HfSnSiGeO8 [I-4m2]; SevenNet-0 (machine-learned potential); E_form -2.4 eV per atom
Pt4GeSi [P-6m2], under an applied pressure of 2.5 GPa; SCAN; N(E) within ~0.2 eV of EF 0.422 states/eV per atom
Pd [Fm-3m]; LDA; N(E) within ~0.2 eV of EF 2.072 states/eV per atom; ⟨vF⟩ 3.008 10⁵ m/s; GH 57.90 GPa; Hill-averaged Young's modulus 160.5 GPa; single-crystal elastic constant C11 276.6 GPa; single-crystal elastic constant C12 214.2 GPa; vs expt.: shear modulus 48.1 GPa (293 K), Young's modulus 117 GPa (cold worked), C11 222.13 GPa (single crystal, 293 K, ultrasonic), C12 174.15 GPa (single crystal, 220 K)
GaAl4P5 [Imm2], under an applied pressure of 1.5 GPa; PBEsol (remark: without LO-TO splitting); highest Γ-point phonon frequency 456 cm⁻¹
Mn5Cu3 [I4/mmm]; MACE-MPA-0 (machine-learned potential) (remark: not the ground state); lowest optical phonon frequency at Γ (imaginary shown as negative) 101.1 cm⁻¹
Al6PAs2Sb3 [P3m1], (0001) in-plane biaxial strain of +0.75%; PET-OMat-S (machine-learned potential); E(ε) − E(0) 1.111 meV atom⁻¹; avg. in-plane stress (+ = tension) 0.895 GPa
PdPtNi2O4 [C2/m], (100) in-plane biaxial strain of -2.4%; MACE-MPA-0 (machine-learned potential); volume per atom 11 Å3/atom
GaAlO3 [Pm-3m]; PBEsol; E_form -1.6 eV per atom
27R-SiC [R3m], (0001) in-plane biaxial strain of -0.5%; PET-OMat-S (machine-learned potential); E(ε) − E(0) 0.952 meV atom⁻¹; avg. in-plane stress (+ = tension) -2.953 GPa
Na3V6N11 [P4bm], under an applied pressure of 4 GPa; PBEsol; CBM effective mass 1.41 m_e
InGaS2, sheet; LDA (remark: doubtful); ionization energy 6.3 eV
LuTaO4 [I41/amd]; PBEsol; E_form -3.2 eV per atom